Computed values

When CrFe₃ (space group No. 223) is calculated with r²SCAN, the L* value is 82, the a* is 0.00, the CIELAB b* is 5 and the CIELAB chroma is 5.

We ran r2SCAN+U on Ca₂CrHfO₆ (space group No. 14) and found that its average QTAIM atomic volume of Ca is 11.4 Å3, its average QTAIM atomic volume of Cr is 6.7 Å3, its average QTAIM atomic volume of Hf is 9.7 Å3 and its average QTAIM atomic volume of O is 12.8 Å3.

We ran r²SCAN on MnCoB (space group Pnma) and found that its Vzz at the Mn nucleus is 0.51 ×10²¹ V/m², its EFG asymmetry (Mn) is 0.34, its unsigned quadrupole coupling constant (QCC) of Mn is 4.05 MHz, its Mn NQR frequency ν_NQR (highest line) is 1.19 MHz, its Vzz at the Co nucleus is 4.56 ×10²¹ V/m² and its EFG asymmetry (Co) is 0.47.

When Y₂MgCu₂ (space group No. 15) is calculated with r²SCAN, the interband imaginary permittivity ε″ at 0.5 eV is 95, the interband imaginary permittivity ε″ at 0.75 eV is 56, the interband imaginary permittivity ε″ at 1 eV is 40, the interband imaginary permittivity ε″ at 1.25 eV is 31, the interband imaginary permittivity ε″ at 1.5 eV is 23 and the interband imaginary permittivity ε″ at 2 eV is 11.